Simulation summary

hafnium platinum selenide (Hf3PtSe8) in P-3m1, biaxially strained by -4.5% in the (0001) plane
functional: r2SCAN+D3(BJ)
average volume per atom: 22.7 A^3/atom

sodium calcium arsenide (NaCaAs) in F-43m
functional: PBEsol+D3
average volume per atom: 26.6 A^3/atom

Si2H4O2SSe in Pc
functional: rVV10
average volume per atom: 14.8 A^3/atom

Sr2CuPd3P4 in P-4m2
functional: GGA-PBEsol
average volume per atom: 17.4 A^3/atom